Simulation summary

Compound & System & Method & Remark & ²H C_Q [MHz] & Electric-field-gradient (EFG) asymmetry η \\
\hline
InGaZnO₄ (amorphous, quench rate = 270 K/ps) & H atom (neighbours In at 1.85 Å (which has 5 O), In at 1.93 Å (5 O); nearest O at 2.48 and 2.60 Å) at interstitial H (charge -1; as H on metal; nearest metals In at 1.8 Å, In at 1.9 Å, In at 2.6 Å, Zn at 3.2 Å and In at 3.6 Å) & DFT (r2SCAN) & such values missed their lab check, which had only other elements; a learned potential made the glass; usually not the lowest form at this charge & 0.055 & 0.40 \\